DFT results

DFT-PBEsol gives Mg₂HgHf₃Ti₃Ag₃ in Cmm2 an E_f of -0.11 eV atom⁻¹.
rVV10 gives an isolated sheet of ZrSeTe in P6₃mc (1 layer) an E_f of -0.96 eV atom⁻¹.